DFT results

compound & case & functional & remark & result \\
\hline
an O vacancy near the interface of amorphous Al2O3 on amorphous InGaZnO4 & 2.5 Å into the amorphous InGaZnO4 from interface 2, at a site bonded to 1 Ga + 2 In + 1 Zn & HSE06 hybrid DFT & one site in one model; a metastable level; a nearby site is lower; a lower state of another sort isn't counted; not converged with the cell's size; this method missed its lab check; includes rebonding & vertical charge transition level above the VBM of amorphous InGaZnO$_{4}$ (charge +1 → 0) 2.96 eV; E$_{rel}$ (q: +1 → 0, after the vertical transition) 1.74 eV; vertical charge transition level above the VBM of amorphous InGaZnO$_{4}$ (charge 0 → +1) 0.62 eV; E$_{rel}$ (q: 0 → +1, after the vertical transition) 0.60 eV; mass-weighted atomic displacement on charge capture or emission, ΔQ (+1/0) 24.2 amu^½ Å \\
amorphous multicomponent oxide with In, Ga and Zn cations in a mole ratio of 2:1:1 & Ga atom (bonded to 4 O; 3.75 Å from the defect) at an O vacancy holding two H (charge 0; as two H on metals; the missing O was bonded to 4 In; nearest metals In at 1.9 Å, In at 2.4 Å, In at 2.6 Å, In at 3.5 Å and In at 3.6 Å) & r2SCAN meta-GGA & such values missed their lab check; a learned potential made the glass; includes a lasting rearrangement of the glass & C_Q(⁷¹Ga) 21.7 MHz; quadrupolar asymmetry parameter η$_{Q}$ 0.42 \\
monoclinic HfO$_{2}$ (P21/c) alloyed with La and Ta at 6.25% and 6.25% of the metal sites, respectively & clamped to the polar phase's (001) plane at +2% biaxial strain, in its own lowest orientation, one quasi-random Hf28La2Ta2O64 cell & DFT (PBEsol) & not checked against measurements & direction-averaged clamped-strain static permittivity 20.1; ε$_{r}$,⊥ (static, clamped), long axis and twofold axis in the film's plane 23.3; ⟨ε$_{∞}$⟩ 5.00; minimum principal value of the static relative permittivity tensor at fixed strain 16.5; intermediate principal static κ at fixed strain 20.2; largest principal static dielectric constant at fixed strain 23.7 \\
the gas-phase reaction Si(CH3)3(OCH3) + Si(NH2)(OSiH3)3 → Si(CH3)3(NHSi(OSiH3)3) + CH3OH & second reactant: a molecular model of an amino group on oxide; surface modeled: silicon oxynitride & ωB97X-D3(BJ) & - & change in entropy from reactants to products at 298 K and 1 bar -33.6 J/(mol K); ZPE contribution to the enthalpy of reaction 0.5 kJ/mol \\
clean Rh(111) surface & O atom (in C5O5W; bonded to C and W) of the adsorbed product of the step W(CO)5* → W(CO)4* + CO* (earlier: W(CO)6 dissociates at its bond to CO), coverage 1.01 per nm² & r2SCAN on r2SCAN+rVV10 geometries & the product may have lower forms & atoms-in-molecules (AIM) charge on O in the ground state -1.16 e; Bader atomic charge q(O) in the core-hole final state, hole charge counted -0.76 e; Bader electrons gained by the adsorbate upon core-hole creation (overestimates the charge transfer) 0.96 \\
polar orthorhombic (Pca21) ZrO$_{2}$ with Ni on 3.12% of the cation sites and compensating vacancies on 1.56% of the O sites & stress-free, one quasi-random Zr31NiO63 cell, single domain, axis 1 the long one and 3 along the polarization as counted from fluorite & HSE06 hybrid DFT & not checked against measurements & piezoelectric stress coefficient e$_{33}$ -1.23 C/m²; piezoelectric stress coefficient e$_{31}$ -1.80 C/m²; piezoelectric stress coefficient e$_{32}$ -1.66 C/m²; piezoelectric stress coefficient e$_{15}$ -0.29 C/m²; piezoelectric stress coefficient e$_{24}$ 0.62 C/m² \\
CF2 adsorbed on 4H-SiC(0001), with one OH on each top Si atom & coverage 1.02 per nm², reacted: CHF2 (with H from the surface, on O) & HSE06-D3//r2SCAN+rVV10 & not checked against measurements; an idealized termination; other products may be lower & adsorption energy of the reacted state relative to the gas-phase molecule (negative if exothermic) -2.56 eV \\
H at an interstitial site in amorphous In-Ga oxide (In:Ga = 1:2 at. ratio) & 180-atom sample no. 3 & DD-PBE0 & a learned potential made the glass; the activation energy is too high, to judge by measurements & long-range migration enthalpy E$_{m}$ from the ground-state site, q = +1 1.17 eV \\